First-principles data

Compound & Case & Method & Remark & Harmonic wavenumber [cm-1] \\
\hline
3C-SiC & carbon on the silicon site, 3C polytype, charge 0, Td symmetry, local vibrational mode: the 2nd highest of 2, 3-fold degenerate, in a phonon gap & RPBE at r2SCAN's lattice & its lab check passed, but had no case like this & 705 \\